Calculations on hexagonal Pt<sub>3</sub>Al in P-6m2, hexagonal with MACE-MPA-0 (machine-learned potential) yield a volume of 15 Å³/atom.
With DFT-PBEsol, we obtain for tetragonal Sc<sub>2</sub>HfAg in P4/mmm, tetragonal a volume of 21 Å³/atom.
Calculations on tetragonal PtNiAgAl<sub>3</sub> in P4mm, tetragonal (on the lattice of PtNiCuAl3) with DFT-PBEsol yield a lowest optical phonon frequency at Γ (imaginary shown as negative) of 85.49 cm⁻¹.
Calculations on Ti2S3Se in P-3m1 (on the lattice of Hf2S3Se) with rVV10 (remark: doubtful: the gap is so narrow that the bands may be crossed or inverted) yield a calculated direct band gap of 0.184 eV.
Calculations on rhombohedral NiVF<sub>6</sub> in R-3, rhombohedral with DFT (r2SCAN) (remark: not the ground state; doubtful: the run may have ended in a false, metastable or unconverged electronic or spin state) yield a formation enthalpy of -2.8 eV atom⁻¹.
Calculations on orthorhombic NbCu in Cmcm, orthorhombic with DFT (r2SCAN) yield a volume of 15 Å³/atom.
With AM05, we obtain for Pb5Sn3 in R3m a volume of 40 Å³/atom.
With DFT-PBEsol, we obtain for monoclinic Bi<sub>2</sub>AsSe in C2/m, monoclinic a volume of 27 Å³/atom.
With DD-RSH-CAM, we obtain for monoclinic AgAuS in P2<sub>1</sub>/m, monoclinic a calculated VBM–CBM gap of 2.0 eV.
Calculations on rhombohedral BaPbSSe in R3m, rhombohedral with PET-OMAD-S (machine-learned potential) yield a lowest optical phonon frequency at Γ (imaginary shown as negative) of 44.85 cm⁻¹.
With EAM (force field), we obtain for Ag2Au in I4/mmm (+3% biaxial strain in the (001) plane) a ΔE vs. the undeformed cell of 7.416 meV/atom and an average in-plane stress (tensile positive) of 2.102 GPa.
With DFT (LDA), we obtain for trigonal Hf<sub>2</sub>S<sub>3</sub>Te in P3m1, trigonal a density of states within about 0.2 eV of the Fermi energy of 0.240 states/eV per atom.
Calculations on YInSe3 in R3m with HLE16 yield a m<sub>h</sub>* (harmonic average over directions) of 0.737 m₀.
With SevenNet-0 (machine-learned potential), we obtain for SnSi5C4Ge2 in P3m1 a C<sub>44</sub> of 41.92 GPa, an isotropic Poisson ratio (VRH) of 0.323 and a Vickers hardness H<sub>V</sub> from an empirical formula of 7.391 GPa.
With DFT-PBEsol, we obtain for B3As2Sb in P3m1 (-1.5% biaxial strain in the (10-10) plane) (remark: without LO-TO splitting) a highest-frequency Γ mode without LO–TO splitting of 719 cm⁻¹.
Calculations on hexagonal TiNiCuAl in P-6m2, hexagonal with vdW-DF3-opt1 yield a volume of 13 Å³/atom.